r²SCAN+D3(BJ) run on Ti2Pt3S5Se5 [P1], Bi replacing Ti (Bi_{Ti}) (next to 3 S and 3 Se), on 1 of 4 sublattice sites finished: lattice constant a = 3.637 Å, lattice constant b = 8.286 Å, lattice constant c = 11.20 Å, mean distance from the doped site to its 6 nearest neighbours = 2.744 Å, change in volume per atom = 2.299 %
r2SCAN run on Au4Ag [C2/m], Cd substituting for Au, 1 in 24 finished: lattice constant a = 9.100 Å, lattice constant b = 4.167 Å, lattice constant c = 6.442 Å, mean distance from the doped site to its 12 nearest neighbours = 2.923 Å, change in volume per atom = 0.389 %
r2SCAN run on Ag2ZnSiTe4 [I-4], Bi replacing Si (Bi_{Si}), on 1 of 5 sublattice sites finished: lattice constant a = 6.355 Å, lattice constant c = 12.12 Å, mean distance from the doped site to its 4 nearest neighbours = 2.950 Å, change in volume per atom = 2.392 %
r2SCAN run on InAl5P5Sb [Cm], As replacing P (As_{P}) (site 2 of 5), on 1 of 15 sublattice sites finished: lattice constant a = 13.31 Å, lattice constant b = 4.003 Å, lattice constant c = 11.34 Å, mean distance from the doped site to its 4 nearest neighbours = 2.495 Å, change in volume per atom = 0.597 %
r2SCAN run on NiAs-type AlP [P63/mmc] finished: lattice constant a = 3.593 Å, lattice constant c = 5.720 Å
r2SCAN run on Mg3CdO4 [Cmmm], In substituting for Cd, 1 in 4 finished: lattice constant a = 6.212 Å, lattice constant b = 8.760 Å, lattice constant c = 3.085 Å, mean distance from the doped site to its 6 nearest neighbours = 2.235 Å, change in volume per atom = 1.392 %
HSE06 run on B-V2O5 [C2/c], C replacing O (C_{O}) (site 1 of 3), 10% C-doped finished: lattice constant a = 12.15 Å, lattice constant b = 4.671 Å, lattice constant c = 5.364 Å, mean distance from the doped site to its 2 nearest neighbours = 1.933 Å, change in volume per atom = 3.638 %
r2SCAN run on HfAgGe2 [P4/nmm] finished: lattice constant a = 3.840 Å, lattice constant c = 9.587 Å, density = 10.14 g/cm³, mean distance to the nearest neighbour = 2.746 Å, mean distance from Ag to its 8 nearest neighbours = 2.734 Å
r2SCAN run on Cr3Ge [Pm-3n], Zn replacing Cr (Zn_{Cr}), on 1 of 24 sublattice sites finished: lattice constant a = 4.560 Å, mean distance from the doped site to its 14 nearest neighbours = 2.675 Å, change in volume per atom = 0.921 %
r2SCAN run on Cu2C3S3 [P-1], Ru replacing Cu (Ru_{Cu}) (site 2 of 3), 12.5% Ru-doped finished: lattice constant a = 3.957 Å, lattice constant b = 7.907 Å, lattice constant c = 8.245 Å, mean distance from the doped site to its 4 nearest neighbours = 2.270 Å, change in volume per atom = -0.830 %
r2SCAN run on Nb3W3Mo2 [Immm] finished: lattice constant a = 4.524 Å, lattice constant b = 4.541 Å, lattice constant c = 12.83 Å
PBEsol run on cubic BaNbO3, Si replacing Nb (Si_{Nb}), on 1 of 7 sublattice sites finished: lattice constant a = 4.030 Å, mean distance from the doped site to its 6 nearest neighbours = 1.860 Å, change in volume per atom = -3.109 %
r2SCAN run on In3NP2 [I-4m2] finished: lattice constant a = 3.975 Å, lattice constant c = 16.65 Å
PBEsol run on La2AgSi2 [C2/m] finished: lattice constant a = 11.03 Å, lattice constant b = 4.427 Å, lattice constant c = 11.05 Å, density = 6.273 g/cm³, mean distance to the nearest neighbour = 2.735 Å, β of the conventional cell = 119.9 °
r2SCAN run on RbYS2 [R-3m], Cs replacing Rb (Cs_{Rb}), on 1 of 7 sublattice sites finished: lattice constant a = 4.070 Å, lattice constant c = 23.18 Å, mean distance from the doped site to its 6 nearest neighbours = 3.379 Å, change in volume per atom = 1.110 %
rVV10 run on Nb3WS8 [Cm], Sc replacing Nb (Sc_{Nb}) (site 3 of 3), on 1 of 12 sublattice sites finished: lattice constant a = 5.793 Å, lattice constant b = 3.344 Å, lattice constant c = 24.49 Å, mean distance from the doped site to its 6 nearest neighbours = 2.550 Å, change in volume per atom = 0.885 %
r2SCAN run on Sc3Co2Zn3 [P31m], In substituting for Zn, 1 in 9 finished: lattice constant a = 6.757 Å, lattice constant c = 3.334 Å, mean distance from the doped site to its 10 nearest neighbours = 2.917 Å, change in volume per atom = 1.913 %
HSE06 run on Ba2ThAg2Se5 [C2/m] finished: lattice constant a = 14.47 Å, lattice constant b = 4.391 Å, lattice constant c = 10.44 Å, density = 6.334 g/cm³, mean distance to the nearest neighbour = 2.810 Å, β of the conventional cell = 117.9 °
r2SCAN run on MgTiCu4 [P4/mmm] finished: lattice constant a = 3.093 Å, lattice constant c = 8.487 Å
r2SCAN run on Ag4TeO4S [P213], Pb replacing Ag (Pb_{Ag}) (3-fold site), on 1 of 16 sublattice sites finished: lattice constant a = 8.877 Å, mean distance from the doped site to its 3 nearest neighbours = 2.377 Å, change in volume per atom = 4.752 %
r2SCAN run on Ti3NiS6 [P-31c], Sn substituting for Ni, 1 in 4 finished: lattice constant a = 5.898 Å, lattice constant c = 11.97 Å, mean distance from the doped site to its 6 nearest neighbours = 2.847 Å, change in volume per atom = 6.579 %
HSE06 run on KBa2TlI6 [R3], Na replacing Ba (Na_{Ba}) (site 1 of 2), on 1 of 8 sublattice sites finished: lattice constant a = 8.797 Å, lattice constant c = 23.21 Å, mean distance from the doped site to its 6 nearest neighbours = 3.385 Å, change in volume per atom = -2.482 %
r2SCAN run on MgGa2GeN4 [I-42m], S replacing N (S_{N}), 5% S-doped finished: lattice constant a = 4.632 Å, lattice constant c = 8.942 Å, mean distance from the doped site to its 4 nearest neighbours = 2.301 Å, change in volume per atom = 4.010 %
r2SCAN run on ordered Sn0.25Ge0.75 [Cm], P replacing Ge (P_{Ge}) (site 4 of 12), on 1 of 36 sublattice sites finished: lattice constant a = 7.254 Å, lattice constant b = 4.190 Å, lattice constant c = 27.38 Å, mean distance from the doped site to its 4 nearest neighbours = 2.467 Å, change in volume per atom = 0.099 %
r2SCAN run on TiAu2 [I4/mmm], Sn replacing Ti (Sn_{Ti}), 20% Sn-doped finished: lattice constant a = 3.484 Å, lattice constant c = 8.600 Å, mean distance from the doped site to its 10 nearest neighbours = 2.915 Å, change in volume per atom = 3.145 %
r2SCAN run on MgSc5Ir4 [P4/mmm] finished: lattice constant a = 3.155 Å, lattice constant c = 18.44 Å, density = 9.208 g/cm³, mean distance to the nearest neighbour = 2.795 Å, shortest distance between two atoms = 2.739 Å
r2SCAN run on Ta3IrRh2 [P4/mmm] finished: lattice constant a = 2.862 Å, lattice constant c = 11.49 Å
r2SCAN run on CePdSb2 [P4/nmm] finished: lattice constant a = 4.415 Å, lattice constant c = 9.892 Å
r2SCAN run on HgS [P42/mnm], In replacing Hg (In_{Hg}), on 1 of 16 sublattice sites finished: lattice constant a = 7.224 Å, lattice constant c = 4.233 Å, mean distance from the doped site to its 4 nearest neighbours = 2.507 Å, change in volume per atom = 0.975 %
HSE06 run on SrLa2HfO6 [R3], N replacing O (N_{O}) (next to 1 Hf, 2 La and 1 Sr), on 1 of 18 sublattice sites finished: lattice constant a = 6.005 Å, lattice constant c = 15.36 Å, mean distance from the doped site to its 4 nearest neighbours = 2.408 Å, change in volume per atom = 0.538 %
r2SCAN run on In4GaAlSb6 [P3m1], Sn substituting for In (site 2 of 4), 25% Sn finished: lattice constant a = 4.584 Å, lattice constant c = 22.40 Å, mean distance from the doped site to its 4 nearest neighbours = 2.875 Å, change in volume per atom = 2.418 %
r2SCAN run on Hf4RhIn [P4/mmm] finished: lattice constant a = 3.243 Å, lattice constant c = 11.57 Å, density = 12.71 g/cm³, mean distance to the nearest neighbour = 2.952 Å, shortest distance between two atoms = 2.820 Å